V_O close to the interface in GeO<sub>2</sub>/Ge(001) model 2, 1.5 Å into the Ge from interface 1, total charge 0, reaction: Ge-Ge + H2 → Ge-H + H-Ge by r2SCAN+rVV10 (remark: one path at one site in one model; not checked against measurements) -> energy barrier from the initial state to the transition state 2.46 eV
reaction MoHCp(CO)3* → MoHCp(CO)2* + CO* on Mo(110) precovered with 1.7 (Cp) per nm², surface cell area 1.75 nm² by r2SCAN+rVV10//rev-vdW-DF2 (remark: the same calculation in rev-vdW-DF2 missed its lab check on clean surfaces' barriers; an earlier saddle may be higher) -> apparent activation energy relative to the gas-phase reactant -6.16 eV
zincblende BN, complex formed by a substitutional O impurity at the N site and a substitutional Si impurity at the B site, charge +1, spin 1/2, about Cs symmetry, nucleus: N with 3 B at 1.56 to 1.57 Å and 1 Si at 1.69 Å, 3.09 Å from the atom with the most spin, mean of 2 alike by PBEsol on HSE06 geometries (remark: this charge is never the stable one) -> a<sub>iso</sub>(¹⁴N) 4.75 MHz, ¹⁴N anisotropic hyperfine constant b (A∥ = a + 2b) 0.99 MHz, C<sub>Q</sub>(¹⁴N) -0.63 MHz, Voronoi spin population of the atom 0.021 electrons
zincblende Si<sub>0.5</sub>Ge<sub>0.5</sub>, complex formed by a substitutional P impurity at the Si site and a Si vacancy defect, ordered compound, not a random alloy, M<sub>tot</sub>(q = -2) = 1 μB, M<sub>tot</sub>(q = -3) = 0 μB by r2SCAN meta-GGA (remark: the same atoms are lower as another defect; one charge would lose its carrier to a band; from an extrapolated curve; such barriers missed their lab check, and real ones can be far lower) -> electron capture barrier E<sub>b</sub> (classical, CCD, initial charge state q = -2) 0.10 eV
aqueous SiF3-OAl(OH)3⁻, before any attack on the bond shown by the dash by ωB97M-V/SMD//B3LYP-D4 (remark: continuum solvation is poor at so high a charge) -> Wiberg bond index of the Si–O bond to the leaving group 0.91, central Si atomic charge (IAO) 2.12 e, IAO atomic charge on the departing O atom -1.07 e, HOMO energy -10.439 eV, lowest unoccupied MO energy (orbital may be spatially diffuse) 0.563 eV
diamond cubic Si in No. 227, complex formed by Sb at a substitutional site and a C interstitial defect, N↑ − N↓ equivalent to 1 μB at q = 0 and 0 μB at q = -1 by r2SCAN meta-GGA (remark: one charge would lose its carrier to a band; such values missed their lab check) -> structural relaxation energy of the q = 0 state from the atomic positions of the q = -1 state 0.15 eV, S (q = 0, from the q = -1 geometry) 12, effective phonon energy at charge 0, 0/-1 configuration coordinate 13 meV, structural relaxation energy of the q = -1 state from the atomic positions of the q = 0 state 0.12 eV, S (q = -1, from the q = 0 geometry) 8.6, effective phonon energy at charge -1, 0/-1 configuration coordinate 14 meV
amorphous InGaO_x (In/Ga = 1/1), O atom (bonded to 1 In and 2 Ga; 3.18 Å from the defect) at an O vacancy with one H 3.3 Å away (charge -1; as H on metal; the missing O was bonded to 1 In and 2 Ga; the metals nearest to the vacant site are In at 1.5 Å, Ga at 1.7 Å, Ga at 2.7 Å, Ga at 3.5 Å and In at 3.7 Å) by r2SCAN meta-GGA (remark: such values missed their lab check; a learned potential made the glass; metals trap two of the electrons, and in HSE06 such forms are almost never as stable as charge +1) -> ¹⁷O C_Q 4.25 MHz, asymmetry parameter η of the electric field gradient tensor 0.78
a-Y<sub>2</sub>O<sub>3</sub>, one Ar atom, at the bottleneck in one periodic cell, closest contact 2.68 Å between Ar of the gas and O of the glass, opening centred 1.69 Å from the nearest atom of the undisturbed structure by PBE0-D3(BJ) on r2SCAN+rVV10 geometries (remark: not checked against measurements; a learned potential made the glass; bonds of the glass change; what the saddle joins is unconfirmed; a lower path may be missing; the top is approximate, as no saddle converged) -> E<sub>TS</sub> − E<sub>gas</sub> for permeation (TS: highest point of the easiest path through the glass, gas: free-gas reference state) 3.80 eV, diffusion activation energy E<sub>D</sub> (maximum along the most favourable pathway through the glass, measured from the most stable site) 3.02 eV
clean Ge(100)-p(2×2) with buckled dimers, band of the Ge-Cl stretch of Cl bonded to Ge (2 modes per cell) at the reacting site after the step MoO2Cl* → MoO2* + Cl* (earlier: MoO2Cl2 dissociates at its bond to Cl), cell area 1.3 nm² by DFT (PBEsol) (remark: the product may have lower forms) -> intensity-weighted mean harmonic frequency 382 cm⁻¹
ZrSiO4 in I41/amd, Ca on Zr's site by r2SCAN with HSE06 band edges + a polaron self-interaction correction (remark: a charge may not be stable; the host's gap may be too narrow; the carriers probably lie mostly on the host's atoms) -> (1-/2-) defect level above the top of the valence band 1.34 eV, (1-/2-) defect level below the bottom of the conduction band 5.10 eV
BF<sub>2</sub>-OSi(OH)<sub>3</sub> + F⁻ reaction in water (B-O cleavage, borosilicate glass cluster model), 3 additional explicit H₂O, etchant at 1 mol L⁻¹, associative reaction path by LC-ωPBE-D3(BJ)/SMD//B3LYP-D4 (remark: this method missed its lab check; the vibrations don't confirm a saddle) -> activation free energy at 25 °C (largest rise from the reactants or any earlier minimum, on or off the pathway) 96.6 kJ mol⁻¹, log10 of the per-bond transition state theory rate in s⁻¹ at 25 °C in 1 M etchant -4.1
I-covered W(110) at a coverage of 1.2 I atoms/nm², starting from the clean surface, reaction I(g) → I(surface), 0.85 nm² surface cell by RPBE//r2SCAN+rVV10 (remark: r2SCAN+rVV10 missed its lab check) -> mean energy of reaction for building up this coverage from zero -2.96 eV
reduced-density amorphous InGaZnO<sub>4</sub> (ρ = 5.24 g cm⁻³), O atom (bonded to 1 In, 1 Ga and 1 Zn; 3.82 Å from the defect) at an O vacancy (charge +2; the missing O was bonded to 1 In and 2 Ga; nearest metals Ga at 2.0 Å, In at 2.6 Å, Zn at 2.8 Å, Ga at 2.8 Å and Ga at 3.2 Å) by r2SCAN meta-GGA (remark: such values missed their lab check; a learned potential made the glass; includes a lasting rearrangement of the glass) -> ¹⁷O C_Q 5.16 MHz, asymmetry parameter η of the electric field gradient tensor 0.28
monoclinic ZrO<sub>2</sub> in No. 14, complex formed by a substitutional Hf impurity at the Zr site and a substitutional N impurity at the O site, charge +4, at a 3-fold site of O, C1 symmetry, local vibrational mode: the highest of 2 by r2SCAN meta-GGA (remark: its lab check passed, but had no case like this) -> harmonic ¹⁴N → ¹⁵N isotope shift for the defect N atom -22.6 cm⁻¹
bare GaAs(110), etch step *GaCl + HCl(g) → *GaCl-Cl + H (on 1 As), where Cl is shared with Ga (HCl splitting its H-Cl bond; once the site has reacted with 1 HCl), 1.35 nm² cell by HSE06-D3(BJ)//r2SCAN+rVV10 (remark: not checked against measurements) -> reactant adsorption energy (negative if bound) -0.75 eV, reaction energy from separated reactants to product -0.22 eV
clean Rh(111), ordered monolayer of the phosphonic acid C10H6F17O3P (R-PO(OH)2 → RPO3H* + ½ H2, R = 1H,1H,2H,2H-perfluorodecyl), surface density 2.68 molecules per nm², 1 in each cell by r2SCAN+rVV10 on rev-vdW-DF2 geometries (remark: not checked against measurements) -> reaction energy per molecule relative to the uncoated surface and gas-phase molecules (negative = favorable) -2.33 eV, work function of the bare surface 5.24 eV
amorphous Al2O3 with 7.2 OH per nm², band of the symmetric Si-C stretch of CH3 bonded to Si (mixed with the Al-O stretch of O bonded to Al and Si; one mode per cell) at the reacting site after the step O-H* + SiMe3(NMe2) → O-SiMe3* + HNMe2, 1.1 nm² cell by r2SCAN+rVV10 (remark: one small patch, and a learned potential made the glass; the product may have lower forms) -> average bond length for the stretching mode 1.873 Å, Cartesian spring constant between the bonded atoms along the internuclear axis 14.4 eV/Å², contribution of the assigned motion to the band 53 %
2H-AlN, complex formed by a substitutional Si impurity at the Al site and a substitutional Y impurity at the Al site, charge 0, spin 1/2, about C1 symmetry, nucleus: Al with 4 N at 1.88 to 1.90 Å, 5.28 Å from the atom with the most spin by HSE06 hybrid DFT (remark: the isotropic part lacks core polarization) -> smallest-magnitude principal component of A(²⁷Al) 24.9 MHz, principal ²⁷Al hyperfine coupling of second-largest magnitude 24.9 MHz, aluminum-27 A-tensor principal value with the largest magnitude 27.9 MHz
CH<sub>3</sub>N* → CH<sub>2</sub>N* + H* on Si/Ti-terminated Ti<sub>5</sub>Si<sub>3</sub>(0001) by RPBE//rev-vdW-DF2 (remark: the program warned about an electronic state) -> intrinsic activation energy of the surface step, from the adsorbed reactant 0.84 eV
MgO(111) after fluorination, with 13.1 bridging F/nm², plus 8.7 HF/nm² adsorbed, 0.92 nm² surface cell by HSE06//r2SCAN+rVV10 (remark: a rebuilt layer, which a real surface needn't reach) -> vacuum level shift relative to the unmodified surface, referenced to the electrostatic potential deep in the slab -1.45 eV
amorphous InZnO_x (In/Zn = 1/2), H atom (neighbours In at 1.87 Å (which has 4 O), Zn at 1.93 Å (4 O); nearest O at 2.61 and 2.73 Å) at an O vacancy holding two H (charge 0; as two H on metals; the missing O was bonded to 2 In and 2 Zn; nearest metals In at 2.1 Å, Zn at 2.2 Å, Zn at 2.4 Å, In at 2.8 Å and Zn at 3.0 Å) by HSE06 on r2SCAN geometries (remark: such values missed their lab check, which had only other elements; a learned potential made the glass; includes a lasting rearrangement of the glass) -> quadrupolar coupling C_Q(²H) 0.048 MHz, asymmetry parameter η of the electric field gradient tensor 0.10
low quartz (SiO<sub>2</sub>), complex formed by a substitutional Al impurity at the Si site and a substitutional Ga impurity at the Si site, charge -1, spin 1/2, about C1 symmetry, nucleus: Si with 4 O at 1.58 to 1.63 Å, 3.67 Å from the atom with the most spin by HSE06 hybrid DFT -> Voronoi spin population of the atom 0.000 electrons
C54-TiSi<sub>2</sub>(111) surface step SiH<sub>2</sub>I<sub>2</sub>(a) → SiHI<sub>2</sub>(a) + H(a) (Si-terminated, 4.4 CH<sub>3</sub>CH(CH<sub>3</sub>)O/nm² preadsorbed), surface cell area 1.36 nm² by r2SCAN+rVV10//rev-vdW-DF2 (remark: not checked against measurements; the surface itself rearranges; the layer rearranges into a lower form than its reference; an adsorbed state may be short-lived; the layer rearranges into a higher form than its reference, and a lower one may exist; the layer has a lower arrangement that the search missed; the search may have missed a lower arrangement of the layer) -> ΔE<sub>rxn</sub> (species adsorbed separately) 0.57 eV
amorphous oxide with a metal composition of In:Ga:Zn = 2:1:3, O atom (bonded to 1 Ga and 3 Zn; 3.19 Å from the defect) at an O vacancy holding one H (charge +1; as H on metal; the missing O was bonded to 2 In and 1 Ga; nearest metals In at 2.1 Å, In at 2.3 Å, Ga at 2.7 Å, Zn at 3.0 Å and Ga at 3.2 Å) by HSE06 on r2SCAN geometries (remark: such values missed their lab check; a learned potential made the glass; includes a lasting rearrangement of the glass) -> ¹⁷O C_Q -3.25 MHz
amorphous InGaO_x (In/Ga = 3/1), O atom (bonded to 3 In and 1 Ga at 1.98 to 2.28 Å), melt-quench model no. 5, without defects by r2SCAN meta-GGA (remark: such values missed their lab check; a learned potential made the glass; the sign means little, as η is near 1) -> ¹⁷O C_Q -1.56 MHz, asymmetry parameter η of the electric field gradient tensor 0.92
Ta<sub>4</sub>N<sub>5</sub> in No. 87, C diffusing interstitially, on the way C takes a site of N and pushes that atom out, at the highest saddle for diffusion along [001], C next to 1 N by r2SCAN meta-GGA -> nearest C–N separation 1.37 Å, separation of the carbon atom from the closest ideal C-neighboring nitrogen lattice site 1.40 Å, carbon hopping distance 0.71 Å
Si2N2O in Cmc21, Cr on Si's site, charge +1, spin 1/2, about C1 symmetry, nucleus: Cr with 1 O at 1.70 Å and 3 N at 1.75 to 1.77 Å, part of the defect and with the most spin by HSE06 hybrid DFT (remark: not checked against measurements) -> C<sub>Q</sub>(⁵³Cr) -20.4 MHz, η<sub>Q</sub> 0.83
amorphous InZnO_x (In/Zn = 5/1), In atom (bonded to 6 O; 2.99 Å from the defect) at interstitial H (charge -1; as a hydroxyl; nearest metals Zn at 2.5 Å, In at 2.6 Å, In at 2.9 Å, In at 2.9 Å and In at 3.0 Å) by r2SCAN meta-GGA (remark: not checked against measurements; a learned potential made the glass; it may ionize in a larger cell; metals trap two of the electrons, and in HSE06 such forms are almost never as stable as charge +1; without the cell's charged background, about 0.2 eV higher per unit of positive charge; with the core hole its sign may differ) -> initial-state In 1s binding energy relative to the average for indium in the defect-free film -0.46 eV, change in the atom's initial-state In 1s binding energy on introducing the defect 0.09 eV
normal Si-O bond in the near-interface region of the SiO<sub>2</sub>/Si(001) stack, 0.7 Å into the amorphous SiO2 from interface 1, total charge 0, reaction: among the atoms of Si-O + HF, a step that breaks F-H and forms Si-F and O-H by HSE06 hybrid DFT (remark: one path at one site in one model; a more direct path may be much lower; not checked against measurements) -> E<sub>TS</sub> relative to neutral site + HF(g) 1.11 eV
ligand exchange [Y(H<sub>2</sub>O)<sub>8</sub>]³⁺ + Br⁻ → [YBr(H<sub>2</sub>O)<sub>7</sub>]²⁺ + H<sub>2</sub>O in water by PBE0-D3(BJ)/SMD//B3LYP-D4 with no outer waters (remark: the same calculation in ωB97M-V/SMD missed its lab check; the method's mean absolute error on like measurements is 10.0 log units) -> base-10 logarithm of the binding constant K at 25 °C 2.9
Br transfer to the surface (NbBr<sub>5</sub>* → NbBr<sub>4</sub>* + Br*) on the Si-terminated NbSi<sub>2</sub>(10-12) slab with a preadsorbed Nb layer of 16.9 atoms nm⁻², surface cell area 1.53 nm² by harmonic transition-state theory on optB88-vdW//rev-vdW-DF2 (remark: the same calculation in rev-vdW-DF2 missed its lab check on clean surfaces' barriers; the surface itself rearranges; counts from the reactant's rearranged layer; the layer is metastable; only an estimate, as no saddle converged; may be too fast, as any rise to the separated fragments isn't counted) -> log10 of the reaction probability per incident gas molecule at 300 °C 0.0
gaseous Fe(cod), name: (1,5-cyclooctadiene)iron by ωB97M-V//ωB97X-D3(BJ) (remark: not checked against measurements; spin-contaminated) -> vertical ionization potential 5.47 eV, IE_ad 5.12 eV